[DFT-r2SCAN] Ti2SiN (P63/mmc): reflectance (450 nm) = 50 %, reflectance (550 nm) = 53 %, reflectance (633 nm) = 49 %, reflectance (650 nm) = 49 %
[DFT-r2SCAN] Al3 Pd1 Ta2 (P6_3/mmc): reflectance (450 nm) = 51 %, reflectance (550 nm) = 50 %, reflectance (633 nm) = 52 %, reflectance (650 nm) = 51 %
[DFT-r2SCAN] Ag1 Ba1 In1 Sn2 (I-4m2): reflectance (450 nm) = 55 %, reflectance (550 nm) = 57 %, reflectance (633 nm) = 57 %, reflectance (650 nm) = 55 %
[r²SCAN+rVV10] Bi2 In1 Zr1 (P4/mmm): reflectance (450 nm) = 50 %, reflectance (550 nm) = 58 %, reflectance (633 nm) = 64 %, reflectance (650 nm) = 64 %
[DFT-r2SCAN] Mo1 P1 Ru1 (Pnma): reflectance (450 nm) = 57 %, reflectance (550 nm) = 59 %, reflectance (633 nm) = 58 %, reflectance (650 nm) = 58 %
[DFT-r2SCAN] Ge2 Ru1 Y1 (Immm): reflectance (450 nm) = 42 %, reflectance (550 nm) = 42 %, reflectance (633 nm) = 46 %, reflectance (650 nm) = 47 %
[DFT-r2SCAN] Ba1 Zn4 (I4/mmm): reflectance (450 nm) = 59 %, reflectance (550 nm) = 67 %, reflectance (633 nm) = 64 %, reflectance (650 nm) = 64 %
[DFT-r2SCAN] Hf2ZrNi4Ge4 (Immm): reflectance (450 nm) = 46 %, reflectance (550 nm) = 49 %, reflectance (633 nm) = 50 %, reflectance (650 nm) = 49 %
[DFT-r2SCAN] La3 Pt1 Rh8 (R-3m): reflectance (450 nm) = 57 %, reflectance (550 nm) = 62 %, reflectance (633 nm) = 66 %, reflectance (650 nm) = 67 %
[DFT-r2SCAN] Sr1 Zn13 (Fm-3c): reflectance (450 nm) = 71 %, reflectance (550 nm) = 69 %, reflectance (633 nm) = 69 %, reflectance (650 nm) = 69 %
[DFT-r2SCAN] Mg14 Zn1 Zr1 (P-6m2): reflectance (450 nm) = 77 %, reflectance (550 nm) = 76 %, reflectance (633 nm) = 79 %, reflectance (650 nm) = 79 %
[DFT-r2SCAN] Al1 Cu1 Ru1 Zn1 (Pmmm): reflectance (450 nm) = 40 %, reflectance (550 nm) = 45 %, reflectance (633 nm) = 51 %, reflectance (650 nm) = 52 %